α-cristobalite SiO2(101) with 4.9 single silanols per nm², band of the bend of OH bonded to Si (mixed with the Si-O stretch of OH bonded to Si; motion of the slab's own bonds; 5 modes per cell) at the reacting site after the step O-SiMe3* + Al2Me6 → O-Al2Me5* + SiMe4 (earlier: SiMe3(NMe2) binds at O-H and loses NMe2 as HNMe2), 1.6 nm² cell
functional: rev-vdW-DF2
remark: such values missed their lab check in r2SCAN+rVV10; the product may have lower forms
intensity-weighted harmonic frequency ΣI_iω_i/ΣI_i: 864 cm^-1